{"compound": "Mg2PdZn intermetallic", "space_group": "P4/mmm", "system": "+1% uniaxial strain along [001]", "method": "revTPSS", "calculated band gap E_g [eV]": 0.00}
{"compound": "Zr6Ni16Ge7 (zirconium nickel germanide)", "space_group": "Fm-3m", "method": "DFT-PBE", "largest on-site spin moment [μB]": 0.000}